First-principles data

At the PBE level, an atomically thin sheet of tin monoxide (+1% uniaxial strain along the shortest lattice vector) shows a calculated lowest direct bandgap of 3.013 eV. According to GW (G0W0 from PBE), Zn4S2SeTe (space group P3m1) has a calculated lowest direct bandgap of 0.968 eV.